PET-MAD-S 1.6 (machine-learned potential) predicts that tetragonal Mg2NbPd3(110) [P4/mmm, No. 123] (4.1 Å thin film) has a surface energy per unit area of 1.61 J m-2.
Experimentally, W (Im-3m) has a mean surface energy of 2.8 J/m² (solid-vapor surface). MACE-MPA-0 (machine-learned potential) predicts that the (110) surface of W [Pm-3n] (4.4 Å film) has a surface energy per unit area of 3.46 J m-2.
r²SCAN+D3(BJ) gives monoclinic Ga3AlN4(010) [Cm, No. 8] (7.9 Å thin film) (remark: doubtful: it includes the strain energy of another functional's geometry) a surface energy per unit area of 2.33 J m-2.
r²SCAN+D3(BJ) gives orthorhombic MgHg2Se3(100) [Imm2, No. 44] (10.8 Å thin film) a surface energy per unit area of 0.42 J m-2.
sX-LDA predicts that orthorhombic LaCN2F(100) [Cmcm, No. 63] (7.7 Å thin film) (remark: doubtful: it includes the strain energy of another functional's geometry) has a surface energy per unit area of 0.81 J m-2.
LAK predicts that monoclinic KHfO3(110) [C2/c, No. 15] (7.7 Å thin film) (remark: doubtful: it includes the strain energy of another functional's geometry) has a surface energy per unit area of 0.40 J m-2.
BEEF-vdW predicts that rhombohedral Ir3Rh3Pt(0001) [R-3, No. 148] (8.8 Å thin film) (remark: doubtful: it includes the strain energy of another functional's geometry) has a surface energy per unit area of 2.06 J m-2.
PBEsol gives tetragonal Ta5Mo4Pt(101) [P4/mmm, No. 123] (12.6 Å thin film) a surface energy per unit area of 3.27 J m-2.
LDA gives tetragonal Ca9In4(101) [I4/m, No. 87] (9.8 Å thin film) (remark: doubtful: it includes the strain energy of another functional's geometry) a surface energy per unit area of 0.63 J m-2.
SG4 predicts that tetragonal Ca2MgAu(110) [P4/mmm, No. 123] (5.1 Å thin film) (remark: doubtful: it includes the strain energy of another functional's geometry) has a surface energy per unit area of 0.63 J m-2.
PBEsol predicts that Fe3C-type Pt3Si(100) (13.8 Å thin film) has a surface energy per unit area of 1.96 J m-2.
PET-OMat-S (machine-learned potential) gives tetragonal Y4Ga2N(001) [I4/mmm, No. 139] (22.3 Å thin film) a surface energy per unit area of 0.53 J m-2.
EAM (force field) predicts that rhombohedral TaWMo4Al2(11-20) [R-3m, No. 166] (4.4 Å thin film) has a surface energy per unit area of 1.64 J m-2.
rVV10 predicts that orthorhombic Sc3NiZn2(010) [Cmmm, No. 65] (13.7 Å thin film) (remark: doubtful: it includes the strain energy of another functional's geometry) has a surface energy per unit area of 1.47 J m-2.
HSE06 gives rhombohedral SrCuBi(11-20) [R3m, No. 160] (6.9 Å thin film) (remark: doubtful: it includes the strain energy of another functional's geometry) a surface energy per unit area of 0.68 J m-2.
LDA gives tetragonal Y5IrZn4(110) [P4/mmm, No. 123] (4.9 Å thin film) (remark: doubtful: it includes the strain energy of another functional's geometry) a surface energy per unit area of 1.47 J m-2.
HISS gives monoclinic Cd3ZnS3Se(010) [Cm, No. 8] (4.1 Å thin film) (remark: doubtful: it includes the strain energy of another functional's geometry) a surface energy per unit area of 0.31 J m-2.
PBEsol predicts that the (11-20) surface of In2Ga2STe3 [R3m] (4.1 Å film) has a surface energy per unit area of 0.20 J m-2.
r2SCAN predicts that trigonal platinum monoboride(11-20) [P-3m1, No. 164] (6.1 Å thin film) has a surface energy per unit area of 1.81 J m-2.
HSE06 predicts that the (100) surface of EuGa4 [I4/mmm] (6.5 Å film) (remark: doubtful: it includes the strain energy of another functional's geometry) has a surface energy per unit area of 0.74 J m-2.
PET-OMAD-S (machine-learned potential) predicts that rhombohedral Nb2WTiC4(11-20) [R3m, No. 160] (7.7 Å thin film) has a surface energy per unit area of 3.19 J m-2.
HSE06 predicts that orthorhombic RaAg2SnS4(010) [I222, No. 23] (7.2 Å thin film) has a surface energy per unit area of 0.20 J m-2.
HSE06 predicts that orthorhombic AuCu2Zn(110) [Pmm2, No. 25] (4.3 Å thin film) (remark: doubtful: it includes the strain energy of another functional's geometry) has a surface energy per unit area of 0.93 J m-2.
r2SCAN gives monoclinic CoNi4Cu5(100) [C2/m, No. 12] (18.6 Å thin film) a surface energy per unit area of 2.14 J m-2.
PET-MAD-S 1.6 (machine-learned potential) predicts that the (100) surface of BaRhPdSb2 [P4/nmm] (4.7 Å film) has a surface energy per unit area of 0.64 J m-2.
PBEsol predicts that the (110) surface of Co2ZnGe [P4/mmm] (8.0 Å film) has a surface energy per unit area of 1.57 J m-2.
PBEsol predicts that the (100) surface of In3Ga2As5 [C2] (9.4 Å film) has a surface energy per unit area of 0.86 J m-2.
r2SCAN gives orthorhombic K2VCl3F(010) [Immm, No. 71] (12.2 Å thin film) (remark: not the ground state) a surface energy per unit area of 0.32 J m-2.
HSEsol gives monoclinic V9Ir(100) [C2/m, No. 12] (12.0 Å thin film) (remark: doubtful: it includes the strain energy of another functional's geometry) a surface energy per unit area of 3.72 J m-2.
PBEsol predicts that hexagonal Ti3Nb3Ge2Si(10-10) [P-62m, No. 189] (17.7 Å thin film) has a surface energy per unit area of 2.42 J m-2.
vdW-DF3-opt2 predicts that the (010) surface of Pd2Au3Sn2 [C2/m] (8.7 Å film) (remark: doubtful: it includes the strain energy of another functional's geometry) has a surface energy per unit area of 1.17 J m-2.
HSE06 predicts that tetragonal Nb2RhCo(110) [P4/mmm, No. 123] (4.0 Å thin film) (remark: doubtful: it includes the strain energy of another functional's geometry) has a surface energy per unit area of 2.55 J m-2.